Within r2SCAN+rVV10, a gain peak (mostly the scissor of NH2 bonded to Hf) in the infrared difference spectrum (after less before, reacting groups only, field normal to the surface, 20 cm-1 line width) of the step O-HfI3* + NH3 → O-HfI2(NH2)* + HI (earlier: HfI4 binds at O-H and loses I as HI) on alpha-cristobalite SiO2 (101) surface carrying 4.9 × 10¹⁴ single silanols/cm² (1.6 nm² supercell) (remark: not checked against measurements; the product may have lower forms) is found to have an IR intensity gain per cell, expressed as a single line of equal peak height of 6.4 km/mol.